1. Cu2CeLiP2 (space group P-3m1), (11-20) slab, 7.9 Å thin film: GGA-PBEsol average distance from each atom to its closest neighbor 2.426 angstrom, extent of the slab's atomic coordinates along the surface normal 6.058 angstrom, smallest interatomic separation 2.303 angstrom
2. Rh2CoSe6 (space group C2/m), (110) surface, 14.3 Å film: r²SCAN average distance from each atom to its closest neighbor 2.385 angstrom, extent of the slab's atomic coordinates along the surface normal 13.74 angstrom, smallest interatomic separation 2.279 angstrom
3. low-cristobalite beryllium fluoride, (001) slab, 8.3 Å thin film: HSE average distance from each atom to its closest neighbor 1.497 angstrom, extent of the slab's atomic coordinates along the surface normal 7.321 angstrom, smallest interatomic separation 1.400 angstrom
4. Hf2TiS5Se (space group Cm), sheet, 3 layers: HSE06+D3 average distance from each atom to its closest neighbor 2.486 angstrom, vertical height h between the lowest and highest atoms 15.23 angstrom, mean interlayer distance 6.091 angstrom
5. Ag7Pd2 (space group P-31m), (10-10) slab, 4.3 Å thin film: r²SCAN average distance from each atom to its closest neighbor 2.772 angstrom, extent of the slab's atomic coordinates along the surface normal 2.824 angstrom, smallest interatomic separation 2.618 angstrom
6. PtSrTeO6 (space group P312), (11-20) slab, 10.5 Å thin film: HSE average distance from each atom to its closest neighbor 1.963 angstrom, extent of the slab's atomic coordinates along the surface normal 9.896 angstrom, smallest interatomic separation 1.809 angstrom
7. SrCa2N2 (space group P-3m1), (11-20) surface, 11.8 Å film: HSE average distance from each atom to its closest neighbor 2.374 angstrom, extent of the slab's atomic coordinates along the surface normal 10.05 angstrom, smallest interatomic separation 2.256 angstrom
8. Nb2B3 (space group Cmcm), (001) slab, 6.2 Å thin film: r²SCAN average distance from each atom to its closest neighbor 2.017 angstrom, extent of the slab's atomic coordinates along the surface normal 4.660 angstrom, smallest interatomic separation 1.762 angstrom
9. TiZr2S6 (space group C2/m), freestanding sheet, thickness 1 layer: HSE06+D3 average distance from each atom to its closest neighbor 2.478 angstrom, vertical height h between the lowest and highest atoms 2.950 angstrom, a-axis length 3.583 angstrom, b-axis lattice constant 18.60 angstrom
10. NbP2 (niobium diphosphide) (space group C2/m), (010) slab, 8.1 Å thin film: r²SCAN average distance from each atom to its closest neighbor 2.400 angstrom, extent of the slab's atomic coordinates along the surface normal 6.654 angstrom, smallest interatomic separation 2.148 angstrom
11. PoSe3 (space group Im-3m), (001) slab, 8.8 Å thin film: r²SCAN average distance from each atom to its closest neighbor 2.752 angstrom, extent of the slab's atomic coordinates along the surface normal 5.806 angstrom, smallest interatomic separation 2.645 angstrom
12. AuTa4C2As (space group P-6m2), (11-20) slab, 8.1 Å thin film: r²SCAN average distance from each atom to its closest neighbor 2.270 angstrom, extent of the slab's atomic coordinates along the surface normal 7.372 angstrom, smallest interatomic separation 2.076 angstrom